r²SCAN run on HfTi2Si6 in Cmcm, orthorhombic finished: density = 5.49 g/cm³, energy above competing phases = 18 meV/atom, cohesive energy = 5.40 eV/atom, states at Fermi level = 0.20 per eV per atom